Calculated properties

reaction AlH3(N(CH3)3)(g) + MoO2Br2(g) → Mo(s) + 1/2 AlBr3(g) + 1/2 AlBr(g) + HCN(g) + 2 CO(g) + 11/2 H2(g); r2SCAN+rVV10//rev-vdW-DF2 (remark: this method missed its lab check, putting depositions too far uphill); electronic contribution to the reaction energy 6.07 eV; ΔG at 200 °C with each gas at 1 bar 0.22 eV; ΔG at 300 °C with each gas at 1 bar -0.78 eV; ΔG at 400 °C with each gas at 1 bar -1.79 eV